Simulation summary

crystal & space group & system & theory & remark & result \\
\hline
TiNbAu & P4/nmm & - & DFT-HSE06 & - & D(E) averaged from about 0.2 eV below to about 0.2 eV above E_F 0.695 states/eV per atom \\
Zr3C2 & C2/m & on the lattice of Ti3C2 & optB86b-vdW & - & D(E) averaged from about 0.2 eV below to about 0.2 eV above E_F 0.460 states/eV per atom \\
TiRu7 & Fmm2 & - & DFT-HSE06 & - & D(E) averaged from about 0.2 eV below to about 0.2 eV above E_F 0.705 states/eV per atom \\
Co4GeSi & P4/mmm & on the lattice of Pt4GeSi & AM05 & - & D(E) averaged from about 0.2 eV below to about 0.2 eV above E_F 1.861 states/eV per atom; electron spin polarization in an energy window around E_F -75.13 %; largest local magnetic moment (spin contribution) 0.872 μ_B \\
TaMoCo2 & Pmmm & - & DFT-r2SCAN & - & D(E) averaged from about 0.2 eV below to about 0.2 eV above E_F 0.888 states/eV per atom; direction-averaged Drude plasma frequency 6.453 eV; direction-averaged ρλ 6.079 10⁻¹⁶ Ω m² \\
HfNbTi2C4 & P2/m & - & rSCAN & - & D(E) averaged from about 0.2 eV below to about 0.2 eV above E_F 0.225 states/eV per atom \\
WAs2 & C2/m & - & SCAN & - & D(E) averaged from about 0.2 eV below to about 0.2 eV above E_F 0.337 states/eV per atom \\
NiCu2In & P4/mmm & - & r2SCAN+rVV10 & - & D(E) averaged from about 0.2 eV below to about 0.2 eV above E_F 0.452 states/eV per atom; mean magnitude of the group velocity on the Fermi surface 6.308 10⁵ m/s \\
ordered Hf0.5Zr1.5Pd & P4mm & at 2 GPa & DFT-HSE06 & - & D(E) averaged from about 0.2 eV below to about 0.2 eV above E_F 0.509 states/eV per atom \\
Sr5Mg & P4/mmm & - & DFT-HSE06 & - & D(E) averaged from about 0.2 eV below to about 0.2 eV above E_F 1.104 states/eV per atom \\
AgMnO2 & C2/m & +2% biaxial strain in the (100) plane, other dimensions held & optB86b-vdW+SOC & not the ground state & D(E) averaged from about 0.2 eV below to about 0.2 eV above E_F 0.109 states/eV per atom; largest local magnetic moment (spin contribution) 3.625 μ_B; largest magnitude of the atomic orbital moment μ_L 0.006 μ_B \\
Ru3CuAl4 & P4/mmm & - & DFT (LDA) & - & D(E) averaged from about 0.2 eV below to about 0.2 eV above E_F 0.355 states/eV per atom \\
SrLaAg2Ge2 & P-3m1 & - & optB86b-vdW & - & D(E) averaged from about 0.2 eV below to about 0.2 eV above E_F 0.668 states/eV per atom \\
BaSrAu2Ga2Sn4 & Amm2 & - & r2SCAN+rVV10 & doubtful & D(E) averaged from about 0.2 eV below to about 0.2 eV above E_F 0.344 states/eV per atom \\
La2NiP2 & I4/mmm & -1.5% biaxial strain in the (100) plane & r2SCAN-L & - & D(E) averaged from about 0.2 eV below to about 0.2 eV above E_F 0.280 states/eV per atom; strain energy E_s 5.704 meV atom⁻¹; average in-plane stress (tensile positive) -2.122 GPa \\
W2B & I4/mcm & - & DFT-PBEsol & - & D(E) averaged from about 0.2 eV below to about 0.2 eV above E_F 0.571 states/eV per atom \\
Ag2PtPd & P4/mmm & - & DFT-r2SCAN & - & D(E) averaged from about 0.2 eV below to about 0.2 eV above E_F 0.463 states/eV per atom; mean magnitude of the group velocity on the Fermi surface 7.001 10⁵ m/s \\
Pt3InSb & P-6m2 & on the lattice of Ni3InSb & WC & - & D(E) averaged from about 0.2 eV below to about 0.2 eV above E_F 0.316 states/eV per atom \\
AlB3As4 & R3m & at 16 GPa & DFT (LDA) & - & D(E) averaged from about 0.2 eV below to about 0.2 eV above E_F 0.143 states/eV per atom \\
TiNi4Ga & Cmmm & on the lattice of ScNi4Ga & DFT-r2SCAN & - & D(E) averaged from about 0.2 eV below to about 0.2 eV above E_F 0.804 states/eV per atom; direction-averaged Drude plasma frequency 4.199 eV; direction-averaged ρλ 9.803 10⁻¹⁶ Ω m² \\
Au3In & Pmm2 & - & DFT-PBEsol & - & D(E) averaged from about 0.2 eV below to about 0.2 eV above E_F 0.281 states/eV per atom; mean magnitude of the group velocity on the Fermi surface 11.52 10⁵ m/s; direction-averaged Drude plasma frequency 7.541 eV; direction-averaged ρλ 10.67 10⁻¹⁶ Ω m² \\
NiCu3In2 & P-3m1 & +1.2% biaxial strain in the (10-10) plane & DFT-HSE06 & - & D(E) averaged from about 0.2 eV below to about 0.2 eV above E_F 0.257 states/eV per atom; strain energy E_s 1.321 meV atom⁻¹; average in-plane stress (tensile positive) 1.087 GPa \\
Ta4Cr3 & I4/mmm & on the lattice of Ta4Mo3 & DFT-PBEsol & - & D(E) averaged from about 0.2 eV below to about 0.2 eV above E_F 1.325 states/eV per atom \\
Nb2W3Mo4 & P-3m1 & +0.5% biaxial strain in the (0001) plane & DFT-r2SCAN & - & D(E) averaged from about 0.2 eV below to about 0.2 eV above E_F 0.443 states/eV per atom; strain energy E_s 1.011 meV atom⁻¹; average in-plane stress (tensile positive) 2.017 GPa \\
WRh & P4/nmm & on the lattice of WAg & DFT-HSE06 & - & D(E) averaged from about 0.2 eV below to about 0.2 eV above E_F 0.666 states/eV per atom \\
SrPbCu2P2 & P-3m1 & - & DFT-PBEsol & - & D(E) averaged from about 0.2 eV below to about 0.2 eV above E_F 0.291 states/eV per atom; modulus of rigidity (Hill average) 36.78 GPa; E_VRH 95.53 GPa; C11 146.9 GPa; C12 57.10 GPa; C13 54.88 GPa \\
MgRuIrGe & F-43m & - & DFT-PBEsol & - & D(E) averaged from about 0.2 eV below to about 0.2 eV above E_F 0.406 states/eV per atom; mean magnitude of the group velocity on the Fermi surface 6.399 10⁵ m/s; modulus of rigidity (Hill average) 96.23 GPa; E_VRH 250.2 GPa; C11 345.0 GPa; C12 140.3 GPa \\
SrNiAuZn2 & Cmcm & - & DFT-r2SCAN & doubtful & D(E) averaged from about 0.2 eV below to about 0.2 eV above E_F 0.522 states/eV per atom \\
HfZrN & Pmn21 & - & DFT-HSE06 & - & D(E) averaged from about 0.2 eV below to about 0.2 eV above E_F 0.314 states/eV per atom \\
rutile VO2 & P42/mnm & - & LDA (VWN) & - & D(E) averaged from about 0.2 eV below to about 0.2 eV above E_F 0.623 states/eV per atom; electron spin polarization in an energy window around E_F 59.50 %; largest local magnetic moment (spin contribution) 0.822 μ_B \\
HgBiP & P3m1 & on the lattice of HgSbP & DFT (LDA) & - & D(E) averaged from about 0.2 eV below to about 0.2 eV above E_F 0.328 states/eV per atom; mean magnitude of the group velocity on the Fermi surface 9.550 10⁵ m/s \\
Zr2TiNi & P4/mmm & - & DFT-r2SCAN & - & D(E) averaged from about 0.2 eV below to about 0.2 eV above E_F 1.012 states/eV per atom; mean magnitude of the group velocity on the Fermi surface 2.822 10⁵ m/s; direction-averaged Drude plasma frequency 3.948 eV; free-carrier plasma energy in the ab plane 4.110 eV; intraband plasma frequency ω_p (E ∥ c) 3.600 eV; direction-averaged ρλ 11.15 10⁻¹⁶ Ω m² \\